According to HSE06, Ta replacing Ca (Ta_Ca) (12-fold site) in Ca3Zn2Ga9 (C2/m) (1-in-6 replacement) has a substitutional energy of 3.17 eV.

At the r2SCAN level, La substituting for Ba in Ba2NbIrO6 (Fm-3m) (1 in 6) shows a substitutional energy of 0.27 eV.

According to LDA, TiPd5Sb (P4/mmm) has an electronic DOS in a window of about ±0.4 eV centered on the Fermi energy of 0.691 states/eV per atom.

According to r2SCAN, a bismuth dopant on an iridium site in Ba2IrGaN (barium iridium gallium nitride) (P4/mmm) (1-in-6 replacement) has an electronic DOS in a window of about ±0.4 eV centered on the Fermi energy of 0.618 states/eV per atom.